Calculated properties

reaction Ta(CH3O)N* → TaN* + CH3O* on N-terminated ε-TaN(10-11) by optB88-vdW//rev-vdW-DF2 (remark: the same calculation in rev-vdW-DF2 missed its lab check) => activation energy from the adsorbed reactant 1.24 eV
interstitial hydrogen in amorphous indium zinc oxide (In:Zn = 1:5) by HSE06 (remark: a learned potential made the glass; not checked against measurements; the RPA puts such levels lower in energy; some of its traps are shallow in r2SCAN, and may ionise in a larger cell) => inter-sample standard deviation of the +1/-1 thermodynamic charge transition level, between the lowest-energy sites of each charge state 0.24 eV
adsorbed SiH₂Cl₂ on β-Si₃N₄(0001) with surface densities of 6.0 nm⁻² NH₂ and 6.0 nm⁻² NH, molecular adsorbate, areal density 0.67 nm⁻² by RPBE-D3//r2SCAN+rVV10 (remark: not checked against measurements) => adsorption energy E_ads (negative = exothermic) -0.57 eV
host O atom near the interface of a-HfO₂ on a-InGa₃Zn₂O₈, 6.3 Å into the amorphous InGa3Zn2O8 from interface 2, total charge +1, reaction: O-H → H on another O, sought towards the channel's middle by r²SCAN (remark: one path at one site in one model; the products have a lower arrangement; not checked against measurements) => back-reaction barrier, Eb,rev 0.73 eV
m-HfO₂, O vacancy, charge -2, spin 1, on the O site with 4 Hf at a mean 2.20 Å, about C1 symmetry, nucleus: Hf with 6 O at 2.05 to 2.29 Å, 3.3 Å from the atom with the most spin by DD-PBE0 on HSE06 geometries (remark: hardly checked against measurements for such a metal; the ground state is unsure; the orbital term is left out, and may be large; the isotropic part lacks core polarization) => isotropic component of the ¹⁷⁷Hf hyperfine tensor -4.65 MHz, ¹⁷⁷Hf anisotropic hyperfine parameter b (A∥ = a + 2b) -1.55 MHz
B3 AlSb, vacant Sb lattice site, [defect] = 1×10²⁰ cm⁻³, q = +3, ignoring scattering from mobile carriers by PBEsol (partly with r2SCAN force constants) + T-matrix and Boltzmann transport (remark: the same calculation in r2SCAN missed its lab check on dopants that give free carriers; the defect's scattering is probably a little low; a lower structure may have been missed; this charge state may not be the stable one) => kL (T = 200 K) 13.8 W m⁻¹ K⁻¹, kL (T = 400 K) 9.04 W m⁻¹ K⁻¹, kL (T = 600 K) 6.97 W m⁻¹ K⁻¹
methylated a-SiO₂ slab modeling SiOCH, bearing 2.8 Si-CH₃ groups and 1.4 OH groups per nm², dimethylbis(methylcyclopentadienyl)hafnium adsorbed, cell footprint 1.45 nm² by transition-state theory on r2SCAN+rVV10 (remark: not checked against measurements; one patch of a glass that a learned potential made; the slab may have a lower form) => Arrhenius activation energy for molecular desorption (250 °C) 0.69 eV, log10 of the pre-exponential factor for molecular desorption in s⁻¹ at 250 °C 17.7, log10 of the first-order rate constant for molecular desorption in s⁻¹ at 150 °C 9.4, log10 of the first-order rate constant for molecular desorption in s⁻¹ at 250 °C 11.0, log10 of the first-order rate constant for molecular desorption in s⁻¹ at 350 °C 12.1, log10 of the first-order rate constant for molecular desorption in s⁻¹ at 450 °C 12.8
aqueous cleavage of the Hf-O bond of Hf(OH)3-OTi(OH)3 (a cluster model of doped or mixed HfO2) by H3PO4, microsolvated by 3 additional H2O, etchant at 1 M, associative route (new group binds the metal first), not the lowest identified by r2SCAN-D4/SMD//B3LYP-D4 (remark: this method missed its lab check; rough, as a constrained structure stands in for a saddle; the metal has fewer neighbors than in many solids, so may react far more easily than its film; the metal may hold too few waters; ωB97M-V's barriers on metals are below measured ones; forms with a further bridge, which can be much lower, were left out) => Gibbs free energy of activation ΔG‡ at 25 °C for the greatest climb from the reactants or any previously reached minimum 80.0 kJ mol⁻¹
bare C54-TiSi2(001), surface Ti atom (bonded to 8 Si, and to C of the adsorbate; level with the adsorbate-free surface's top heavy atom) beside intact adsorbed C2H6, coverage 0.64 per nm² by r2SCAN ΔSCF on r2SCAN+rVV10 geometries (remark: its lab check passed, but had no case like this; the thin slab distorts; the surface is metastable, as it has a lower form; its calibration, in a metal, may not carry over) => Ti 2p3/2 BE (vs. EF, one-point calibration to experiment) 453.89 eV
intermediate in the aqueous oxidation of the Si-Si bond of Si(SiH3)(OH)2-SiH3 (a cluster model of silicon) by H2O2 with HF, 3 further explicit waters, etchant at 1 mol/L, its parts already together, multistep oxidation; at this point: adduct by ωB97M-V/SMD//B3LYP-D4 => WBI of the Si–Si bond to the leaving group 0.88, net atomic charge of the silicon centre from intrinsic atomic orbitals 1.11 e, intrinsic atomic orbital (IAO) charge of the departing silicon 0.29 e
gaseous MoO2(SiH3)Br by ωB97X-D3(BJ) (remark: a species has a lower, rearranged form) => permanent dipole moment 1.87 D
amorphous InGaZnO_x (In/Ga/Zn molar ratio 5/1/6), In atom (neighbours O at 2.13, 2.18, 2.24, 2.27 and 2.27 Å; H at 1.84 Å; nearest metal Zn at 2.85 Å; 1.84 Å from the defect) at interstitial H (charge -1; as H on metal; nearest metals In at 1.8 Å, Zn at 2.2 Å, Zn at 2.5 Å, Zn at 3.2 Å and In at 3.3 Å) by LAK ΔSCF on r2SCAN geometries (remark: not checked against measurements; a learned potential made the glass; usually not the lowest form at this charge; without the cell's charged background, about 0.2 eV higher per unit of positive charge) => In 3d core-level shift (CLS) from the mean In binding energy in the pristine film -0.54 eV